Computed values

1. ordered Hf0.75Ti0.25Te2 (space group P2/m), biaxial ε∥ = -1.5%, (001) plane: PBE+D3(BJ) cell parameter a 6.560 Å, b lattice parameter 3.778 Å, unit-cell edge length c 13.05 Å, crystallographic density Dx 8.235 g/cc, average nearest-neighbour interatomic distance 2.818 Å, shortest center-to-vertex distance in the Ti coordination polyhedron 2.772 Å
2. Nb2Mo2Se7Te (space group P3m1): PBE+D3(BJ) elastic stiffness coefficient c33 68.42 GPa, elastic stiffness coefficient c44 12.61 GPa, ν (Hill average) 0.261
3. PbSi3Ge4 (space group P3m1), -4.5% biaxial strain in the (0001) plane: DFT-PBEsol (remark: doubtful) energy difference ΔE with respect to the unstrained lattice 42.87 meV atom⁻¹
4. ordered Ge1.5Si1.5N4 (space group Cc): PBE+D3(BJ) (remark: doubtful) harmonic mean of the directional hole effective masses 1.322 m0
5. Li3MnNi4O8 (space group C2/m): PBE+U cell parameter a 10.20 Å, b lattice parameter 5.861 Å, unit-cell edge length c 5.887 Å, β (conventional cell) 125.2 degrees
6. ordered Ge0.9Si0.1 (space group R3m), uniaxial strain ε = +1% along [11-20]: DFT (LDA) (remark: doubtful: the gap is so narrow that the bands may be crossed or inverted) calculated band gap 0.10 eV
7. fluorite-type SrCl2 (space group Fm-3m): DFT-PBE cell parameter a 7.047 Å, crystallographic density Dx 3.009 g/cc, average nearest-neighbour interatomic distance 3.051 Å [experiment: a = 6.98 Å (C1 (fluorite or antifluorite type)), density 3.052 g/cm³ (fluorite, 300 K, X-ray)]
8. ScIn4AlN6 (space group Cm), uniaxial strain ε = -2% along [100]: DFT-PBE energy difference ΔE with respect to the unstrained lattice 3.018 meV atom⁻¹, uniaxial stress (+ tensile, − compressive) -3.179 GPa